GW (G0W0 from HSE06) gives Sr$_{2}$Ca$_{2}$Bi$_{2}$S (I4/mmm, No. 139) (-3% uniaxial strain along [001]) a computed smallest direct gap of 1.316 eV.

DD-RSH-CAM predicts that orthorhombic BaGeO$_{3}$ has a computed band gap of 7.55 eV.

DFT (PBEsol) predicts that β-cristobalite SiO$_{2}$ (I$\bar{4}$2d, No. 122) (+1.2% shear strain between [110] and [001]) has an energy relative to the unstrained cell of 0.146 meV/atom and a shear stress of 0.263 GPa.

r2SCAN meta-GGA gives V$_{2}$Nb$_{4}$C$_{3}$ (P$\bar{3}$m1, No. 164) (remark: doubtful) a density of states within about 0.2 eV of the Fermi level of 0.402 states/eV per atom.